- alpha-quartz O₂Si, P on the Si site next to Ga on the Si site (P_Si–Ga_Si), charge 0, atom: O with 1 P at 1.49 Å and 1 Ga at 1.90 Å, 1.5 Å from the defect: DFT (r2SCAN) O Bader charge q (ground state) -1.48 e, Δq_Bader(O) relative to the pristine bulk 0.15 e
- bare α-Al2O3(0001), surface O atom (bonded to 5 Al; 2.2 Å below the adsorbate-free surface's top heavy atom; one of 3 alike) beside reacted Cl2 (split into Cl (on O) and Cl (on Al)), coverage 0.73 per nm²: r²SCAN on r²SCAN+rVV10 geometries (remark: other products may be lower) ground-state QTAIM charge of O -1.69 e, Q_Bader of O (final state, incl. core-hole charge) -0.99 e, spread of initial-state O 1s binding-energy shifts over like sites (maximum minus minimum) 0.24 eV
- m-HfO₂, N at an interstitial site next to H at an interstitial site (Nᵢ–Hᵢ), charge 0, atom: O with 1 N at 1.49 Å and 3 Hf at 2.18 to 2.21 Å, 1.5 Å from the defect: DFT (r2SCAN) O Bader charge q (ground state) -0.88 e, Δq_Bader(O) relative to the pristine bulk 0.41 e